| formula | system | method | remark | minimum removal energy over the sites sampled, any ligands coming from the surface [eV] |
|---|---|---|---|---|
| initially clean, siloxane-terminated α-quartz SiO2(0001) surface after adsorption of 2.8 HF molecules per nm² | removal of one surface atom as SiF4(g), simulation cell with a 1.44 nm² cross-section parallel to the surface | rev-vdW-DF2//r2SCAN+rVV10 | not checked against measurements; a rebuilt layer, which a real surface needn't reach; an upper bound | 5.76 |
| C54-type TiSi2(001), clean and reconstructed, after I adsorption at 0.6 nm⁻² | removal of one surface atom as Ti(g), simulation cell with a 1.57 nm² cross-section parallel to the surface | rev-vdW-DF2//r2SCAN+rVV10 | not checked against measurements; an upper bound | 7.17 |
| (100) surface of Si0.5Ge0.5, reconstructed p(2×2) with buckled dimers and initially bare, after adsorbing 13.1 H per square nanometre | removal of one surface atom as GeH2(g), simulation cell with a 1.23 nm² cross-section parallel to the surface | HSE06//r2SCAN+rVV10 | not checked against measurements; a rebuilt layer, which a real surface needn't reach; an upper bound; one random arrangement of the alloy | 2.79 |
| diamond(111), with one H on each top C atom, after replacing 9.1 H per nm² by F | removal of one surface atom as CF2(g), 0.88 nm² cell | r2SCAN+rVV10 | not checked against measurements; an upper bound | 8.86 |
| O/4H-SiC(11-20) at 3.7 O per nm², starting from the bare surface | removal of one surface atom as SiO(g), simulation cell with a 1.07 nm² cross-section parallel to the surface | rev-vdW-DF2//r2SCAN+rVV10 | not checked against measurements; a lower structure may exist; a rebuilt layer, which a real surface needn't reach; an upper bound | 6.04 |
| GaN(10-10), with one NH2 on each top Ga and one H on each top N, after replacing 6.1 NH2 per nm² by F | removal of one surface atom as GaF3(g), 0.99 nm² cell | r2SCAN+rVV10 | not checked against measurements; an upper bound | 7.24 |
| Ge(110):H (1 ML H on the top Ge atoms) after adsorption of 0.7 O per nm² | removal of one surface atom as GeO(g), simulation cell with a 1.36 nm² cross-section parallel to the surface | RPBE//r2SCAN+rVV10 | not checked against measurements; an upper bound | 2.33 |
| GeO2(110) (rutile, initially clean) + 2.8 HF(ads) per nm² | removal of one surface atom as H2O(g), simulation cell with a 1.07 nm² cross-section parallel to the surface | r2SCAN+rVV10 | not checked against measurements; an upper bound; sensitive to the slab's thickness | 3.50 |
| initially bare cubic TaN(100) after substitution of 2.6 N per nm², each by 2 O | removal of one surface atom as Ta(g), simulation cell with a 0.77 nm² cross-section parallel to the surface | r2SCAN+rVV10 | not checked against measurements; a rebuilt layer, which a real surface needn't reach; an upper bound; r2SCAN+rVV10's magnetism here may be an artefact; the starting surface has a lower form | 9.50 |
| initially bare Si(111), with adatoms and rest atoms (2×2), after adsorbing 11.7 F per nm² | removal of one surface atom as SiF3(g), 1.53 nm² cell | RPBE//r2SCAN+rVV10 | not checked against measurements; a rebuilt layer, which a real surface needn't reach; an upper bound | 2.52 |
| Ir(100) surface carrying 13.6 adsorbed fluorine atoms per nm², with no termination before adsorption | removal of one surface atom as IrF(g), simulation cell with a 1.18 nm² cross-section parallel to the surface | r2SCAN+rVV10 | not checked against measurements; an upper bound | 6.76 |
| I-covered InP(110) at a coverage of 4.1 I atoms/nm², starting from the clean surface | removal of one surface atom as PI3(g), simulation cell with a 1.47 nm² cross-section parallel to the surface | RPBE//r2SCAN+rVV10 | not checked against measurements; a rebuilt layer, which a real surface needn't reach; an upper bound | 3.63 |
| SnO2(110) (rutile, initially clean) + 7.0 HBr(ads) per nm² | removal of one surface atom as SnBr4(g), simulation cell with a 1.29 nm² cross-section parallel to the surface | RPBE//r2SCAN+rVV10 | not checked against measurements; a rebuilt layer, which a real surface needn't reach; an upper bound; sensitive to the slab's thickness | -0.68 |
| hydroxylated α-Al2O3(1-102), with 4.1 terminal OH and 4.1 bridging OH per nm², after adsorbing 4.9 HF per nm² | removal of one surface atom as H2O(g), simulation cell with a 1.22 nm² cross-section parallel to the surface | RPBE//r2SCAN+rVV10 | not checked against measurements; an upper bound; the starting surface has a lower form | 0.22 |